{"formula": "orthorhombic Pd3Te2", "sg": "Cmcm, no. 63", "xc": "r²SCAN", "N(EF) with SOC [per eV per atom]": 0.52}